Relaxed structures from a DFT study of an N vacancy near the interface of Si3N4 on the polar faces of GaN

They can include metastable forms and reference structures, such as a clean host or a free molecule. Learned potentials proposed many of the starting structures, and made any amorphous part.

A periodic cell (Ga150H42N291Si100, charge +2, net moment 1 μB), relaxed in HSE06:
583
Lattice="11.0371 11.4701 0 -11.9201 11.4701 0 -0.2932 -0.2245 23.9293" pbc="T T T"
H -4.236 10.305 0.02
H 7.235 10.302 0.021
N -1.76 12.705 0.443
N 9.712 12.699 0.437
N 0.027 6.641 0.533
N -0.413 18.101 0.537
N -2.305 4.409 0.676
N -2.736 15.876 0.681
N 0.757 3.572 0.844
N 2.166 8.864 0.832
N -0.942 9.644 0.785
N -7.175 11.089 0.775
N 4.303 11.092 0.773
N -4.925 13.438 0.823
N 6.549 13.439 0.821
N -8.081 14.184 0.835
N 3.396 14.187 0.832
N 0.32 15.038 0.83
N -5.789 16.455 0.76
N 5.685 16.454 0.755
N 1.724 20.327 0.835
N -1.384 21.106 0.788
N 3.059 5.79 0.907
N -3.177 7.362 0.924
N -6.215 8.08 0.895
N 5.265 8.085 0.897
N -10.231 11.895 0.884
N 1.243 11.908 0.86
N 2.612 17.247 0.884
N -3.616 18.829 0.926
N -4.062 10.405 1.008
N 7.413 10.405 1.008
Ga -3.175 13.972 1.244
Ga 8.291 13.971 1.235
Ga 0.391 1.662 1.304
Ga -1.353 7.855 1.339
Ga -2.25 10.981 1.311
Ga 9.224 10.966 1.308
Ga -1.786 19.305 1.344
Ga 2.601 4.088 1.419
Ga -0.549 4.908 1.362
Ga -3.645 5.569 1.444
Ga 4.769 6.27 1.41
Ga 1.775 7.046 1.356
Ga 0.839 10.191 1.387
Ga -5.39 11.741 1.444
Ga 6.081 11.742 1.442
Ga -8.532 12.368 1.445
Ga 2.934 12.377 1.447
Ga -0.04 13.157 1.355
Ga -6.222 14.649 1.401
Ga 5.242 14.648 1.399
Ga -0.968 16.346 1.408
Ga 4.308 17.734 1.408
Ga 1.335 18.497 1.36
Ga 0.396 21.638 1.391
Ga -7.562 9.336 1.488
Ga 3.917 9.346 1.488
Ga 2.137 15.552 1.459
Ga -4.07 17.032 1.45
Ga -4.483 8.62 1.556
Ga 7.001 8.616 1.555
N 0.348 1.733 3.34
N -0.53 4.851 3.315
N -1.376 7.849 3.308
N -2.262 10.941 3.295
N 9.219 10.939 3.297
N -0.089 13.215 3.335
N -3.124 13.978 3.268
N 8.357 13.976 3.268
N -0.955 16.304 3.333
N -1.816 19.318 3.311
N 2.566 4.006 3.419
N -3.606 5.552 3.372
N 4.816 6.319 3.388
N 1.688 7.096 3.351
N -7.571 9.366 3.411
N 3.908 9.366 3.41
N 0.812 10.125 3.363
N -5.389 11.666 3.401
N 6.09 11.666 3.4
N -8.444 12.42 3.406
N 3.034 12.42 3.401
N -6.274 14.736 3.37
N 5.21 14.734 3.365
N 2.126 15.471 3.404
N -4.047 17.021 3.375
N 4.373 17.79 3.382
N 1.247 18.561 3.35
N 0.37 21.593 3.37
N -4.478 8.615 3.462
N 7.003 8.613 3.462
Ga 0.781 3.521 3.701
Ga -4.903 13.466 3.944
Ga 6.56 13.466 3.946
Ga -2.289 4.267 3.959
Ga 3.027 5.827 3.957
Ga -0.053 6.624 3.998
Ga -3.133 7.339 4.008
Ga 2.122 8.875 4.018
Ga -0.951 9.657 3.969
Ga -4.022 10.429 4.003
Ga 7.449 10.427 3.999
Ga -10.228 11.911 3.965
Ga 1.239 11.928 3.978
Ga -1.829 12.71 3.988
Ga 9.63 12.701 3.979
Ga -8.01 14.195 4.017
Ga 3.455 14.206 4.023
Ga 0.359 14.981 3.994
Ga -2.707 15.739 3.977
Ga -5.812 16.503 4.016
Ga 5.653 16.501 4.011
Ga 2.58 17.275 3.972
Ga -0.495 18.069 4.013
Ga -3.569 18.804 4.013
Ga 1.683 20.325 4.017
Ga -1.394 21.11 3.973
Ga -6.251 8.083 4.054
Ga 5.231 8.092 4.051
Ga -7.129 11.151 4.054
Ga 4.34 11.162 4.053
N -2.253 4.263 5.92
N 3.017 5.808 5.937
N -0.948 9.647 5.932
N -4.911 13.452 5.923
N 6.571 13.458 5.925
N -2.706 15.744 5.93
N 2.582 17.273 5.941
N -1.392 21.119 5.937
N -1.386 1.228 5.953
N -0.056 6.578 5.95
N -3.131 7.339 5.954
N -6.25 8.094 5.989
N 5.225 8.101 5.987
N -9.343 8.872 5.967
N 2.13 8.872 5.968
N -4.023 10.411 5.957
N 7.45 10.416 5.954
N -7.138 11.16 5.999
N 4.342 11.16 5.997
N -10.226 11.934 5.953
N 1.246 11.927 5.955
N -1.827 12.692 5.953
N -8.023 14.206 5.974
N 3.461 14.212 5.974
N 0.367 14.98 5.95
N -5.807 16.501 5.961
N 5.675 16.499 5.955
N -0.508 18.052 5.96
N -3.579 18.815 5.956
Ga -2.731 2.487 6.597
Ga -0.614 4.901 6.641
Ga -3.619 5.565 6.566
Ga 4.814 6.32 6.603
Ga 1.717 7.1 6.605
Ga -1.39 7.903 6.606
Ga -4.477 8.627 6.577
Ga 7.006 8.623 6.578
Ga -7.579 9.365 6.615
Ga 3.894 9.378 6.614
Ga 0.809 10.158 6.62
Ga -2.264 10.915 6.611
Ga 9.197 10.879 6.619
Ga -5.355 11.674 6.6
Ga 6.112 11.68 6.6
Ga -8.462 12.422 6.638
Ga 3.002 12.437 6.62
Ga -0.061 13.202 6.621
Ga -3.15 13.962 6.584
Ga -6.209 14.71 6.596
Ga 5.226 14.71 6.59
Ga 2.134 15.492 6.597
Ga -0.939 16.256 6.59
Ga -4.028 17.022 6.565
Ga 4.338 17.768 6.598
Ga 1.272 18.545 6.593
Ga -1.817 19.338 6.603
Ga 0.37 21.583 6.625
Ga 0.331 1.532 6.707
Ga 2.777 4.083 6.679
N -2.72 2.493 8.539
N -0.481 4.782 8.535
N -3.593 5.559 8.496
N -6.688 6.285 8.543
N 4.786 6.285 8.543
N 1.718 7.085 8.536
N -1.367 7.898 8.547
N -4.48 8.623 8.519
N 6.996 8.625 8.519
N -3.163 13.965 8.534
N -6.256 14.704 8.54
N 5.226 14.705 8.539
N -0.929 16.259 8.54
N -4.043 17.033 8.5
N 1.276 18.556 8.532
N 0.386 1.722 8.605
N 2.58 4.016 8.567
N -7.586 9.353 8.551
N 3.892 9.354 8.55
N -10.663 10.146 8.588
N 0.815 10.145 8.588
N -2.264 10.905 8.569
N 9.215 10.907 8.571
N -5.372 11.662 8.559
N 6.108 11.662 8.559
N -8.474 12.432 8.581
N 3.005 12.434 8.574
N -0.054 13.196 8.592
N 2.136 15.487 8.554
N -1.812 19.374 8.55
Ga -2.291 4.29 9.146
Ga -3.146 7.353 9.127
Ga -6.243 8.076 9.145
Ga 5.235 8.085 9.148
Ga -2.713 15.768 9.131
Ga -0.495 18.066 9.141
Ga -3.586 18.821 9.125
Ga -1.418 1.217 9.221
Ga -5.356 5.013 9.162
Ga 3.02 5.822 9.225
Ga -0.047 6.618 9.157
Ga -9.341 8.848 9.227
Ga 2.136 8.869 9.229
Ga -4.033 10.394 9.194
Ga 7.437 10.393 9.198
Ga -7.15 11.129 9.186
Ga 4.317 11.141 9.181
Ga -1.833 12.697 9.195
Ga -4.921 13.444 9.194
Ga 6.54 13.445 9.195
Ga -8.003 14.199 9.243
Ga 3.453 14.219 9.217
Ga 0.392 14.983 9.241
Ga -5.787 16.485 9.166
Ga 2.572 17.265 9.201
Ga 0.835 3.51 9.253
Ga -0.932 9.684 9.292
Ga -10.195 11.887 9.308
Ga 1.264 11.913 9.282
Ga -1.376 21.141 9.296
N -3.132 7.371 11.036
N -3.577 18.843 11.036
N -1.416 1.238 11.143
N -2.274 4.335 11.055
N -5.333 4.978 11.108
N -0.058 6.626 11.062
N -6.231 8.04 11.077
N 5.245 8.04 11.079
N -7.198 11.086 11.117
N 4.281 11.086 11.113
N -1.857 12.709 11.132
N -2.721 15.806 11.051
N -5.779 16.447 11.111
N 2.566 17.269 11.143
N -0.501 18.101 11.058
N 0.831 3.524 11.226
N 3.006 5.798 11.153
N -9.333 8.829 11.178
N 2.146 8.827 11.179
N -4.049 10.39 11.161
N 7.43 10.39 11.162
N -4.927 13.429 11.156
N 6.553 13.429 11.156
N -8.023 14.221 11.179
N 3.456 14.223 11.169
N 0.389 14.995 11.233
N -0.925 9.737 11.317
N -10.205 11.889 11.263
N 1.275 11.891 11.256
N -1.368 21.208 11.32
Ga -2.709 2.56 11.71
Ga -0.517 4.863 11.668
Ga -3.609 5.62 11.724
Ga -6.68 6.244 11.711
Ga 4.804 6.246 11.718
Ga -1.39 7.895 11.74
Ga -4.48 8.582 11.709
Ga 6.999 8.579 11.711
Ga -5.442 11.625 11.725
Ga 6.033 11.623 11.723
Ga -3.143 14.031 11.701
Ga -0.958 16.332 11.656
Ga -4.045 17.088 11.72
Ga -1.83 19.358 11.737
Ga 1.676 7.052 11.829
Ga -7.546 9.272 11.756
Ga 3.932 9.277 11.757
Ga -0.087 13.179 11.846
Ga -6.248 14.682 11.79
Ga 5.223 14.682 11.782
Ga 1.233 18.515 11.82
Ga 0.355 1.705 11.853
Ga 2.61 4.048 11.936
Ga -2.352 11 11.872
Ga 9.125 10.992 11.885
Ga -8.43 12.42 11.877
Ga 3.046 12.428 11.862
Ga 2.164 15.519 11.925
Ga -10.55 10.091 12.021
Ga 0.93 10.103 12.014
H 0.223 1.523 13.393
H 3.29 12.574 13.442
H -0.229 12.982 13.387
H -8.218 12.57 13.452
N -2.974 14.416 13.55
N -2.527 2.946 13.553
N -0.677 5.19 13.591
N -3.39 5.765 13.633
N -6.458 6.086 13.602
N 5.016 6.088 13.608
N -1.484 7.806 13.631
N -4.496 8.266 13.594
N 6.981 8.267 13.596
N -5.81 11.488 13.557
N 5.669 11.48 13.554
N -1.122 16.662 13.587
N -3.835 17.236 13.632
N -1.928 19.278 13.63
N 1.398 7.125 13.743
N -7.421 8.669 13.741
N 4.058 8.67 13.743
N 0.954 18.598 13.739
N 2.95 4.271 13.805
N 2.51 15.743 13.799
N -2.891 11.464 13.937
N 8.59 11.462 13.938
N -6.341 14.594 13.878
N 5.138 14.592 13.872
H -0.014 4.528 14.021
N -9.913 9.81 13.958
N 1.565 9.808 13.957
H -0.456 15.999 14.011
Si -2.321 4.566 14.086
H -7.214 9.6 14.13
H 4.265 9.602 14.13
H 6.106 14.848 14.093
H -5.372 14.851 14.096
Si -2.762 16.036 14.081
Si -3.079 7.407 14.155
Si -5.984 7.596 14.196
Si 5.495 7.598 14.2
Si -3.521 18.876 14.154
Si -0.22 6.83 14.271
Si -0.663 18.299 14.267
Si -7.367 16.108 14.369
Si 4.111 16.108 14.363
H 0.46 2.649 14.474
Si 2.382 8.333 14.486
H -2.152 10.971 14.49
H 9.328 10.969 14.493
H 0.018 14.12 14.466
Si 1.94 19.801 14.483
Si -4.513 11.177 14.626
Si 6.964 11.175 14.625
Si -6.295 12.807 14.604
Si 5.173 12.803 14.593
Si -3.071 13.184 14.717
Si 8.404 13.182 14.719
N 0.558 3.397 15.162
N 0.118 14.866 15.156
Si 2.179 3.906 15.28
Si -10.577 10.594 15.256
Si 0.9 10.593 15.254
N -4.647 12.841 15.296
N 6.827 12.839 15.289
Si 1.738 15.377 15.273
N -10.391 12.27 15.51
N 1.087 12.269 15.508
N -2.268 4.318 15.749
N -0.801 10.644 15.675
N -2.71 15.787 15.745
N -1.242 22.115 15.676
N 2.931 14.208 15.846
N -1.368 1.833 15.908
N -5.785 7.642 15.905
N 5.693 7.642 15.908
N -3.011 7.849 15.858
N -4.888 10.168 15.926
N 6.591 10.168 15.927
N -7.254 11.937 15.908
N 4.223 11.934 15.904
N -1.808 13.303 15.907
N -8.548 14.209 15.851
N -3.453 19.319 15.858
N -0.391 6.779 16.015
N -0.833 18.249 16.014
N -7.218 16.297 16.096
N 4.262 16.298 16.091
Si -0.859 3.455 16.179
N -8.672 8.038 16.169
N 2.806 8.036 16.171
Si -1.298 14.927 16.173
Si -0.091 0.8 16.284
Si -0.532 12.27 16.282
Si -8.892 12.646 16.284
Si 2.585 12.647 16.279
H -2.436 5.1 16.365
N 1.95 5.251 16.407
Si -4.442 8.582 16.439
Si 7.037 8.582 16.44
H -2.873 16.572 16.36
N 1.508 16.721 16.403
Si -1.674 7.577 16.899
Si -7.101 7.924 16.9
Si 4.378 7.925 16.903
N -10.188 10.022 16.893
N 1.289 10.02 16.891
Si -6.203 10.861 16.92
Si 5.274 10.862 16.919
Si -2.115 19.045 16.898
Si -7.386 14.806 16.992
Si 4.093 14.807 16.985
H -5.503 13.52 17.073
H 5.974 13.518 17.07
Si 3.444 5.39 17.21
Si 0.493 5.746 17.157
Si 3.002 16.86 17.205
Si 0.051 17.216 17.155
Si -0.362 10.192 17.295
Si -0.803 21.661 17.296
N -7.232 9.574 17.522
N 4.246 9.574 17.522
N -0.407 4.21 17.618
Si -8.965 9.16 17.597
Si 2.513 9.161 17.597
N -0.849 15.68 17.614
N -6.232 13.82 17.725
N 5.246 13.82 17.72
H -4.668 6.047 17.843
H -5.111 17.516 17.847
N -1.175 8.908 17.936
N -9.327 12.823 17.929
N 2.15 12.823 17.923
N -1.618 20.379 17.934
N -0.139 0.309 18.002
N -0.582 11.777 18.002
N -2.077 6.426 18.091
N 4.062 6.696 18.105
N -2.52 17.896 18.091
N 3.621 18.166 18.101
N 3.499 4 18.21
N -4.395 8.763 18.152
N 7.083 8.764 18.152
N -5.073 11.584 18.174
N 6.402 11.585 18.174
N 3.058 15.47 18.204
H -9.876 12.083 18.337
H 1.603 12.082 18.333
N 0.604 6.743 18.588
N 0.162 18.214 18.586
H -3.17 13.608 18.661
H 8.294 13.614 18.694
Si -3.548 5.989 18.798
Si -3.989 17.458 18.799
Si -4.107 10.356 18.877
Si 7.367 10.357 18.876
Si -9.245 14.195 18.943
Si 2.235 14.195 18.937
N -1.825 2.206 19.122
Si -1.414 3.888 19.054
N -2.266 13.674 19.118
Si -1.855 15.357 19.051
Si -6.012 12.74 19.153
Si 5.459 12.743 19.151
N -3.12 4.425 19.342
N -9.367 8.843 19.331
N 2.112 8.844 19.332
N -3.562 15.893 19.342
Si -1.113 0.679 19.412
Si -0.91 6.511 19.375
Si -1.552 12.151 19.416
Si -1.352 17.979 19.375
N -2.498 10.668 19.496
N 8.978 10.669 19.494
Si -1.367 9.295 19.635
Si -1.812 20.763 19.633
Si -4.977 8.121 19.715
Si 6.503 8.12 19.716
Si 4.278 6.275 19.824
Si 3.834 17.744 19.82
Si 1.606 7.264 19.932
Si 1.162 18.732 19.933
N 1.303 3.028 19.973
N -6.939 11.399 19.954
N 4.54 11.395 19.955
N 0.866 14.498 19.968
N -0.545 4.977 20.081
N -8.11 13.76 20.132
N 3.381 13.754 20.114
N -0.987 16.445 20.077
N -3.981 6.857 20.248
N -6.493 16.37 20.184
N 4.986 16.37 20.178
N 2.564 5.858 20.272
N -1.582 7.772 20.318
N -6.583 7.922 20.268
N 4.897 7.921 20.27
N -4.837 9.749 20.315
N 6.641 9.748 20.315
N 2.124 17.329 20.269
N -4.422 18.326 20.25
N -2.024 19.241 20.317
Si -4.371 4.043 20.431
N -5.523 13.945 20.366
N 5.959 13.946 20.364
Si -4.808 15.511 20.436
N -9.781 11.786 20.507
N 1.701 11.786 20.502
Si 1.131 4.659 20.609
N -0.023 9.885 20.586
Si -9.76 10.058 20.571
Si 1.721 10.061 20.572
Si 0.688 16.126 20.609
N -0.467 21.357 20.583
Si -6.693 9.734 20.797
Si 4.784 9.734 20.798
Si -8.146 12.195 20.799
Si 3.334 12.196 20.797
Si -7.023 14.83 20.756
Si 4.456 14.829 20.753
Si 0.693 13.068 21.049
N -0.488 0.933 21.136
Si 1.132 1.598 21.051
H -0.382 10.696 21.104
N -0.927 12.403 21.135
H -0.825 22.167 21.099
Si -2.79 7.373 21.464
N 0.696 7.363 21.547
H 0.154 8.225 21.495
Si -3.228 18.84 21.467
N 0.255 18.831 21.547
H -0.293 19.688 21.493
N -8.336 9.884 21.666
N 3.142 9.883 21.668
Si -4.213 10.087 21.911
Si 7.263 10.085 21.911
N -3.547 11.744 22.15
N 7.927 11.747 22.145
N -4.119 4.3 22.17
N -4.556 15.768 22.175
N 0.776 4.829 22.326
N -3.28 8.736 22.327
N 8.202 8.739 22.326
N 0.334 16.297 22.32
N -1.935 6.024 22.359
N -5.945 10.143 22.4
N 5.534 10.142 22.401
H 7.118 12.298 22.448
N -7.402 15.099 22.417
N 4.074 15.1 22.411
N -2.376 17.494 22.361
Si -1.675 1.254 22.482
N 1.669 2.295 22.547
N -1.358 3.03 22.528
H -4.353 12.292 22.464
N -7.848 12.401 22.478
N 3.634 12.405 22.473
Si -2.111 12.725 22.495
N 1.234 13.768 22.537
N -1.799 14.5 22.523
H -5.993 6.121 22.561
H 5.487 6.118 22.565
Si -0.171 6.236 22.625
Si -0.609 17.701 22.635
Si -2.516 4.397 22.823
Si -2.949 15.864 22.832
Si -7.423 10.82 22.949
Si 4.054 10.825 22.948
Si -6.131 16.19 22.932
Si 5.338 16.191 22.929
Si 0.374 3.351 23.034
Si -8.49 13.87 23.035
Si 2.983 13.872 23.038
Si -0.062 14.82 23.036
H 1.93 8.645 23.741
H -1.305 9.405 23.695
H 1.484 20.104 23.744
H -1.746 20.861 23.698
H -3.523 7.304 23.844
H -6.466 7.911 23.807
H 5.013 7.916 23.809
H -3.957 18.765 23.846
